First-principles data

Q: What does DFT-r2SCAN give for Zr2TaC3 in I4/mmm?
A: The shear modulus is 201 GPa, the Young's modulus is 481 GPa, the Poisson ratio is 0.19, the density is 8.96 g/cm³, the hydrostatic bulk modulus is 263 GPa and the universal anisotropy index is 0.03.

Task: estimate the DFT-r2SCAN result for Gd3GaO6 in Cmc21.
Answer: electrons per atom (filled shells, Ga 4p) 0.8, band centre from the valence band top (filled shells, Ga 4p) -3.04 eV, electrons per atom (filled shells, O 2p) 4.9 and band centre from the valence band top (filled shells, O 2p) -1.79 eV

Task: estimate the r2SCAN+U result for Na2Cu7O2(SeO3)4Cl4 in P-1.
Answer: net moment 0.10 μB/atom

Task: estimate the r2SCAN+rVV10 result for BaAgScTe3 in P21/m.
Answer: bulk over shear modulus 1.99, longitudinal sound speed 3.28 km/s, transverse sound speed 1.80 km/s, mean sound speed 2.00 km/s, Debye temperature 190 K and minimum lattice thermal conductivity 0.39 W/(m K)

Task: estimate the DFT-r2SCAN result for Y3Ir2Zn in P4/mmm.
Answer: energy of formation -0.73 eV/atom

Q: What does DFT-r2SCAN give for La3CuAl3 in C2/m?
A: The elastic constant (C46) is 0.0 GPa.

Q: What does DFT-r2SCAN give for Sc3MgHf2 in P4/mmm?
A: The field gradient Vzz (Mg) is -0.48 ×10²¹ V/m², the field gradient's asymmetry (Mg) is 0.00, the quadrupole coupling size (Mg) is 2.31 MHz, the highest NQR line (Mg) is 0.692 MHz, the field gradient Vzz (Hf) is 7.54 ×10²¹ V/m² and the field gradient's asymmetry (Hf) is 0.00.

Task: estimate the r2SCAN+U shifted to the HSE06 gap result for CoV2O6 in P21/c.
Answer: refractive index at long wavelengths 2.63, electronic permittivity 6.93, refractive index at 589 nm 2.92, birefringence at long wavelengths 0.405, birefringence at 589 nm 0.494 and onset of direct absorption at 1 per μm 2.63 eV

Q: What does DFT-r2SCAN give for ScHfMn4 in F-43m?
A: The mean Bader basin volume (Sc) is 11.2 Å³, the mean Bader basin volume (Hf) is 16.9 Å³ and the mean Bader basin volume (Mn) is 17.0 Å³.

Q: What does DFT-HSE06 give for Rb3Sr2PuO6 in C2/m?
A: The calculated least direct gap is 3.15 eV.

Q: What does DFT-r2SCAN give for NiPt in P-1?
A: The electrons per atom (filled shells, Ni 3d) is 8.7, the band centre from the Fermi level (filled shells, Ni 3d) is -2.18 eV, the electrons per atom (filled shells, Pt 5d) is 9.0 and the band centre from the Fermi level (filled shells, Pt 5d) is -3.76 eV.

Task: estimate the r2SCAN shifted to the HSE06 gap result for Rb2Co2RhS4 in Fmmm.
Answer: refractive index at long wavelengths 2.70, electronic permittivity 7.28, refractive index at 589 nm 2.45, birefringence at long wavelengths 0.633, birefringence at 589 nm 1.070 and onset of direct absorption at 1 per μm 1.63 eV

Task: estimate the DFT-r2SCAN result for CoP3 in Im-3.
Answer: states at the Fermi level per eV per atom of its element (Co 3d) 0.029 and states at the Fermi level per eV per atom of its element (P 3p) 0.005

Task: estimate the r2SCAN+U result for Ag2NiGaF7 in Imma.
Answer: largest spin moment within a sphere 1.75 μB, mean spin splitting in the top 1 eV of filled states 0.004 eV, mean spin splitting in the bottom 1 eV of empty states 0.005 eV and best other order less best altermagnet 0.5 meV per magnetic atom

Q: What does DFT-r2SCAN give for Sr2Re6S11 in R-3c?
A: The calculated band gap is 1.62 eV.

Task: estimate the r2SCAN+rVV10 result for Rb2LiTlTe2 in Ibam.
Answer: volume 36.5 Å³/atom